Computed values

According to HSE06, PbSn4O9 [C2] has a V/N of 16 Å3/atom.
At the rev-vdW-DF2 level, α-carbon monoxide (-3.6% uniaxial strain along [001]) (remark: doubtful: two programs disagree under rev-vdW-DF2) shows a V/N of 21 Å3/atom.
According to PBEsol+D3(BJ), Ca4SbBr5 [C2/m] (+3% uniaxial strain along [010], other dimensions held) has a hole eff. mass (directional harmonic avg.) of 0.615 m0.
According to PBEsol, CdBaAsF [P4/nmm, #129] (remark: without LO-TO splitting) has a highest-frequency Γ mode without LO–TO splitting of 252 cm^-1.
At the revTPSS level, Y3ScO6 [R-3] shows a calculated direct gap E_g,dir of 4.643 eV.
At the PET-OMat-S (machine-learned potential) level, Mo2W2Nb3 [R-3m, #166] shows a V/N of 17 Å3/atom.
According to WC, ZnAgZr [P-62m, #189] has a near-Fermi-level density of states (DOS, window half-width ≈ 0.2 eV) of 0.822 states/eV per atom.
At the optB86b-vdW level, Zn2Cd2SSe2Te [Amm2] shows a calculated direct gap E_g,dir of 0.314 eV.
At the HSE06 level, GaBiCl6 [R-3, #148] (on the lattice of BiAlCl6) shows a calculated bandgap of 3.6 eV.
According to PBEsol, Cd2SiTe4 [I-42m, #121] has a V/N of 33 Å3/atom.
At the HISS level, C34H20F4O2 [P-1, #2] (at 1.5 GPa) shows a calculated direct gap E_g,dir of 1.722 eV.
According to PBEsol, Zn4ScHf [P6_3mc, #186] has a B_0 of 108 GPa.
According to GFN1-xTB (tight binding), Ti2CaO4 [Cmcm, #63] (+0.5% biaxial strain in the (001) plane) has a near-Fermi-level density of states (DOS, window half-width ≈ 0.4 eV) of 1.322 states/eV per atom.
According to SOGGA, barium hexafluororhodate(IV) (BaRhF6) [R-3m, #166] has a net magnetic moment μ of 0.1 μB per atom.
According to MACE-MPA-0 (machine-learned potential), OsZr2Si2 [C2/m, #12] has a V/N of 17 Å3/atom.
At the r2SCAN level, CuNiLa2 [Amm2, #38] shows a ΔE_f of -0.2 eV atom⁻¹.
At the optPBE-vdW level, OsBe4Ge [F-43m, #216] shows a ΔE_f of -0.1 eV atom⁻¹.
At the rev-vdW-DF2 level, SnSeTe [P1, #1] shows a V/N of 33 Å3/atom.
According to PBEsol, NbSrS3 [Pm-3m, #221] has a V/N of 22 Å3/atom.
At the HSE06 level, disodium cyanamide (Na2CN2) [C2/m, #12] shows a calculated direct gap E_g,dir of 4.432 eV.
At the PET-MAD-S 1.6 (machine-learned potential) level, Cu3Sc3SiSe8 [P-4] (remark: without LO-TO splitting) shows a highest-frequency Γ mode without LO–TO splitting of 410 cm^-1.
At the TM level, Au3LaO4 [Pm-3n, #223] shows a near-Fermi-level density of states (DOS, window half-width ≈ 0.4 eV) of 0.308 states/eV per atom.
According to PET-OMat-S (machine-learned potential), NiCo2Fe [I4/mmm, #139] has an isotropic shear modulus μ (Hill approximation) of 83.34 GPa, a Young's modulus E in the Hill approximation of 215.0 GPa, an elastic tensor component C11 of 232.6 GPa, an elastic tensor component C12 of 149.7 GPa, an elastic tensor component C13 of 135.8 GPa and an elastic tensor component C33 of 229.1 GPa.
At the SevenNet-0 (machine-learned potential) level, GaNiV4C2 [P-6m2, #187] shows a ΔE_f of -0.4 eV atom⁻¹.
At the PET-OMat-S (machine-learned potential) level, Bi2SnGaAl [I-4m2, #119] shows a V/N of 27 Å3/atom.
At the HSE06 level, tantalum arsenide (TaAs) [I4_1md, #109] (+5.4% shear strain between [110] and [001]) shows an E_strain of 14.48 meV/atom and a shearing stress of 5.357 GPa.
According to MS0, Pd5Au [P4/mmm] has a near-Fermi-level density of states (DOS, window half-width ≈ 0.2 eV) of 1.461 states/eV per atom.
At the SCAN level, Na2SnH5F [I4mm] shows a calculated direct gap E_g,dir of 0.832 eV.
At the PET-MAD-S 1.6 (machine-learned potential) level, In3Ru [P4_2/mnm, #136] (+1% uniaxial strain along [100]) shows an E_strain of 0.808 meV/atom and a uniaxial stress σ (positive in tension) of 1.149 GPa.
According to PBEsol, Ni4PdCo2Pt [P-4m2, #115] has a mass per unit volume of 11.70 g/cm³, a mean nearest-neighbour distance of 2.537 Å, a cell parameter a of 3.588 Å, a lattice parameter c of 7.214 Å and an average Pt-site bond length (12 nearest neighbors) of 2.542 Å.
According to SevenNet-l3i5 (machine-learned potential), PdY2Ge6 [Amm2, #38] has a ΔE_f of -0.5 eV atom⁻¹.
According to mBEEF, VRb2Br5 [I4mm, #107] (-2.4% uniaxial strain along [001]) has a calculated bandgap of 0.0 eV.